Calculated properties

Crystal	Symmetry	Case	Functional	Remark	Result	measured
TiMn2S6	P-3m1	P substituting for S (site 2 of 3), 1 in 24	HSE03	-	total magnetization of the cell 23.1 Bohr magnetons; max. atomic spin moment m_s 3.504 Bohr magnetons	-
MgBa2F6(100) slab	No. 139	film 6.0 angstroms in thickness	SevenNet-0 (machine-learned potential)	-	surface energy 0.53 J/m^2	-
rock salt PbTe	No. 225	Nb substituting for Pb, 1 of 16 replaced	HSE06 hybrid DFT	doubtful: it includes the strain energy of another functional's geometry	ΔE_sub 1.43 eV	-
Cs2TcBr6	Fm-3m	(110) surface, 14.8 Å film	r2SCAN meta-GGA	-	surface energy 0.13 J/m^2	-
Ba5Nb4O15	P-3m1	Ga substituting for Nb (3-fold site), 1 in 4	TASK	-	computed max. energy gap near E_F 2.304 eV; computed energy gap between occupied and unoccupied states 0.165 eV	undoped Ba5Nb4O15 (layered perovskite, P-3m1): band gap = 3.85 eV
half-Heusler ZrIrAs	F-43m	Ru substituting for Ir, 1 in 8	r2SCAN meta-GGA	-	unit cell dimension a 6.119 Å; average bond length at the dopant site (8 nearest neighbors) 2.624 Å; relative change in mean atomic volume -0.213 %	-
Pd4Sc2LaMg(11-20) slab	No. 166	film 11.4 angstroms in thickness	BEEF-vdW	-	E_vac − E_F 3.75 eV	-
AlPtLa2(11-20) slab	No. 160	film 13.6 angstroms in thickness	r2SCAN meta-GGA	-	D(E) averaged from about 0.2 eV below to about 0.2 eV above E_F 0.841 states/eV per atom	-
LiZrRhSn	F-43m	Ni substituting for Rh, 1 in 8	SevenNet-0 (machine-learned potential)	-	ΔE_sub 0.54 eV	-
Sn2Pt2PdNi	No. 6	-	DFT-LDA	-	D(E) averaged from about 0.4 eV below to about 0.4 eV above E_F 0.419 states/eV per atom	-
CuNi4(110) slab	No. 87	film 11.7 angstroms in thickness	HSE06 hybrid DFT	-	computed band gap 0.00 eV	-
Cs2Al2P2S	C2/m	(010) surface, 9.9 Å film	TM	-	E_vac − E_VBM 3.62 eV	-
TiLu2O5	No. 15	neutral vacant Ti site, supercell size: 32 atoms, reference: pure elements	r2SCAN meta-GGA	doubtful: the cell's symmetry or starting geometry may have kept it from a lower structure	E_form 15.92 eV	-
SnNi8Mg3	No. 8	-	DFT-LDA	-	D(E) averaged from about 0.4 eV below to about 0.4 eV above E_F 0.976 states/eV per atom	-
ZnPdLiNaO4	No. 10	-	HSE06 hybrid DFT	doubtful: it includes the strain energy of another functional's geometry	ΔE_mix vs. P2/m Na2PdZnO4 and P2/m Li2PdZnO4 53.91 meV atom⁻¹	-
CoRhNb2	No. 123	neutral antisite Nb on the Co sublattice, supercell size: 32 atoms, reference: pure elements	r2SCAN meta-GGA	doubtful	E_form 0.65 eV	-
Ga6Ta10N	No. 162	Cd substituting for Ga, 1 of 12 replaced	r2SCAN+SOC	doubtful: it includes the strain energy of another functional's geometry	ΔE_sub 2.37 eV	-
In4CuNi(101) slab	No. 123	film 3.6 angstroms in thickness	DFT-LDA	-	E_vac − E_F 4.31 eV	-
NiPdPt2Fe2(010) slab	No. 8	film 5.7 angstroms in thickness	DFT (PBEsol)	-	mean NN distance 2.560 Å; separation of the film's two opposite outermost atomic planes 3.857 Å; minimum distance between any two atoms 2.493 Å	-
SnW3S7Se	No. 156	neutral F at an interstitial site, supercell size: 36 atoms, reference: pure elements	PET-MAD-S 1.6 (machine-learned potential)	doubtful: it includes the strain energy of another functional's geometry	E_form 0.37 eV	-
Ag8Rh	No. 139	neutral vacant Ag site (next to 10 Ag and 2 Rh), 27-atom host supercell, Rh-rich regime	DFT (PBEsol)	-	E_form 1.43 eV	-
CoIrZrMg	No. 216	Pt substituting for Co, 1 of 8 replaced	r2SCAN meta-GGA	-	unit cell dimension a 6.336 Å; average bond length at the dopant site (8 nearest neighbors) 2.779 Å; relative change in mean atomic volume 2.775 %	-
Sr2Rh	-	(111) film, about 8 Å thick, with Na for the outermost Sr	r2SCAN meta-GGA	-	EA 2.44 eV	-
Ir2BaBP	No. 107	Ga substituting for B, 1 of 5 replaced	r2SCAN meta-GGA	-	unit cell dimension a 3.978 Å; lattice constant c 12.11 Å; average bond length at the dopant site (4 nearest neighbors) 2.493 Å; relative change in mean atomic volume 2.377 %	-
CuY3Mg3Ge2	No. 189	-	r2SCAN meta-GGA	doubtful	D(E) averaged from about 0.2 eV below to about 0.2 eV above E_F 0.236 states/eV per atom	-
ZnAs2(100) slab	No. 96	film 8.0 angstroms in thickness	HISS	doubtful: it includes the strain energy of another functional's geometry	surface energy 0.88 J/m^2	-
Al2Pd8Sb(100) slab	No. 12	film 6.6 angstroms in thickness	BEEF-vdW	doubtful: it includes the strain energy of another functional's geometry	surface energy 1.58 J/m^2	-
TiIrZn2	P21/m	(001) surface, 10.0 Å film	PET-MAD-S 1.6 (machine-learned potential)	-	surface energy 1.44 J/m^2	-
Ga2AgPd2Sc	No. 164	-	DFT (PBEsol)	-	D(E) averaged from about 0.2 eV below to about 0.2 eV above E_F 0.423 states/eV per atom; Hill shear modulus 40.88 GPa; VRH-averaged elastic modulus E 110.8 GPa; second-order elastic constant C11 228.6 GPa; second-order elastic constant C12 116.7 GPa; second-order elastic constant C13 89.09 GPa	-
Zn2CdS3	Cmc21	(110) surface, 5.8 Å film	r2SCAN meta-GGA	-	E_vac − E_VBM 6.26 eV	-
Pd2Te3	No. 166	neutral antisite Te on the Pd sublattice, supercell size: 35 atoms	r2SCAN meta-GGA	-	mean radial displacement of the defect's first coordination shell (positive outward) 0.246 Å; largest displacement magnitude among host-lattice atoms 0.273 Å	-
InPt2Sc(110) slab	No. 123	film 17.0 angstroms in thickness	SCAN+rVV10	doubtful: it includes the strain energy of another functional's geometry	surface energy 1.16 J/m^2	-